Computed values

Q: What does r2SCAN give for the hydrogen-nitrogen pair (Hᵢ–Nᵢ) in monoclinic HfO₂ (P2₁/c) (net charge 0 e) (remark: such values missed their lab check)?
A: The O 1s binding energy shift relative to defect-free bulk in the initial-state approximation (single atom 1.7 Å from the defect centre) is 2.12 eV, the initial-state ΔEB(O 1s), defective minus perfect crystal, for a single atom 2.3 Å from the defect centre (lower signed value of 2 site types there) is -0.21 eV, the O 1s BE shift vs. defect-free bulk in the initial-state approximation (single atom 2.3 Å from the defect centre, higher-valued of 2 environments at this distance) is 0.07 eV, the O 1s binding energy shift relative to defect-free bulk in the initial-state approximation (single atom 2.5 Å from the defect centre) is -0.03 eV, the O 1s binding energy shift relative to defect-free bulk in the initial-state approximation (single atom 2.6 Å from the defect centre) is 0.07 eV and the initial-state ΔEB(O 1s), defective minus perfect crystal, for a single atom 2.8 Å from the defect centre (lower signed value of 2 site types there) is -0.08 eV.

Task: estimate the rev-vdW-DF2 result for HCl* → Cl* + H* on I-precovered Rh(111) (6.0 I/nm²) (1.01 nm² surface supercell) (remark: this method missed its lab check on clean surfaces' barriers; it binds differently on the clean surface; the clean surface's value is doubtful).
Answer: TS energy shift, covered minus clean surface, gas-referenced 0.06 eV

Task: estimate the HSE06 (relaxed in HSE06) result for F_O in amorphous In-Ga-Zn-O (In:Ga:Zn = 2:1:1) (parent site O, CN = 3: Ga (1.79 Å), Zn (1.93 Å), In (2.08 Å)) (remark: a learned potential made the glass; not checked against measurements; one site in one model).
Answer: ΔE for filling V_O with ½F₂ (q = 0 → +1, EF = E_CBM, negative if favorable) -4.59 eV and ΔE for filling V_O with ½F₂ (q = +2 → +1, EF = E_CBM, negative if favorable) -4.92 eV

Q: What does ωB97X-D3(BJ) give for gaseous W(CO)5(PH3)⁺ (doublet, cation of: pentacarbonyl(phosphine)tungsten)?
A: The r(W-C) (center to ligand) is 2.097 angstrom, the tungsten–phosphorus distance is 2.514 angstrom, the minimum C-W-C angle is 84 degrees, the widest angle at tungsten between two W–C bonds is 179 degrees, the smallest C–W–P bond angle is 89 degrees and the max. bond angle C-W-P is 178 degrees.

Task: estimate the transition-state theory on rev-vdW-DF2//r²SCAN+rVV10 result for the reaction Ga (adatom) + In (top layer) → Ga (top layer) + In (adatom) (an adatom's exchange into the top layer) on adsorbate-free InN(112̄0) (surface cell area 1.40 nm²) (remark: not checked against measurements).
Answer: log10 k_int (k_int in s⁻¹, from an intermediate) at 400 °C 4.4, log10 k_int (k_int in s⁻¹, from an intermediate) at 550 °C 5.9 and log10 k_int (k_int in s⁻¹, from an intermediate) at 700 °C 6.9

Q: What does r²SCAN+rVV10 give for Rh on Mo's site in free-standing monolayer 2H-MoTe2 (remark: not checked against measurements)?
A: The formation energy of the neutral defect referenced to fcc Rh and bcc Mo is 1.23 eV.

Task: estimate the r²SCAN+rVV10//rev-vdW-DF2 result for the surface reaction CN* → C* + N* over the Si-terminated (111) plane of CoSi₂ (remark: the same calculation in rev-vdW-DF2 missed its lab check; a much lower path may exist).
Answer: transition-state energy relative to the adsorbed reactant 2.52 eV

Q: What does PBEsol give for perovskite-type SrSnO₃ (Pnma phase, (110) film biaxially strained by +2%, pseudocubic setting with a ≤ b) (remark: not checked against measurements)?
A: The lattice parameter a is 4.048 angstrom, the unit-cell edge length b is 4.048 angstrom, the cell parameter along the c axis is 4.125 angstrom, the volume per f.u. is 67.54 Å^3, the average bond angle at the anions bridging octahedra is 155.7 degrees and the max(abs(α − 90°), abs(β − 90°), abs(γ − 90°)) is 2.2 degrees.

Task: estimate the RPBE//rev-vdW-DF2 result for CH3C(O)NCH adsorbed on Ni(111) (remark: the same calculation in rev-vdW-DF2 missed its lab check).
Answer: E_f (vs. CH₄(g), NH₃(g), H₂O(g), H₂(g)) 5.05 eV

Task: estimate the DD-PBE0 on HSE06 geometries result for interstitial H next to interstitial O in InGaZnO4 (P2/m) (Ga and Zn ordered in rows, charge 0, spin 1/2, about C1 symmetry, nucleus: In with 6 O at 2.16 to 2.24 Å, 5.07 Å from the atom with the most spin) (remark: this charge is never the stable one).
Answer: quadrupolar coupling constant CQ of ¹¹⁵In 198 MHz and atomic spin population (Voronoi partitioning) 0.000 electrons

Task: estimate the r²SCAN+rVV10//rev-vdW-DF2 result for the reaction Ti(CH3CH(CH3)O)4* → Ti(CH3CH(CH3)O)3(CH3C(CH3)O)* + H* on N/Ti-terminated TiN(100) (remark: this method puts whole depositions too far uphill).
Answer: reaction energy at infinite separation of the adsorbed species 1.18 eV

Q: What does PBEsol on r²SCAN+rVV10 geometries give for a free-standing (001) film of 8 cation layers cut from monoclinic (P21/c) Hf0.5Zr0.5O2 (Hf and Zr in alternate planes, with 2 H2O taken up on each face per 27 Å² cell) (remark: not checked against measurements; sensitive to the arrangement of H)?
A: The unsigned vacuum potential jump ΔV_vac between opposite faces is 0.29 eV.

Q: What does r2SCAN give for in-plane diffusion of the Rh self-interstitial at the Σ5 (310)[001] symmetric tilt GB of CsCl-type RhAl (remark: not checked against measurements)?
A: The diffusion barrier along [001] is 1.99 eV.

Task: estimate the RPBE//r²SCAN+rVV10 result for the reaction C2H5* + H* → C2H6(g) (recombinative desorption) at two neighbouring top atoms (Ga-C2H5 and Ga-H) on otherwise H-covered GaN(0001) (H on three top atoms in four, 1.05 nm² cell) (remark: r2SCAN+rVV10 missed its lab check on barriers).
Answer: barrier height 2.21 eV and reverse barrier height with respect to the products in their adsorbed state 0.72 eV

Q: What does DD-RSH-CAM give for an iron-on-zirconium substitution (Fe(Zr)) in monoclinic ZrO₂ (remark: this method missed its lab check on levels)?
A: The free-to-bound emission linewidth at 300 K (hole capture in charge state -2) is 0.70 eV.

Task: estimate the rev-vdW-DF2 on r²SCAN+rVV10 geometries result for the reaction Si-O + HBr → Si-Br + H-O of one molecule with one Si-O bond in CH₂-bridged OSG (SiCOH) with CH₂ at 25% of the bridging sites (modeled as Si₃₂C₁₆O₄₈H₃₂) (scission of a representative 1.6 Å bond, with 4 O around the attacked silicon and 2 Si subtending 158° at the leaving oxygen) (remark: not checked against measurements; the glass is a bond-switching model).
Answer: relative energy ΔE of the reactant complex (free gas + empty glass = 0) -0.36 eV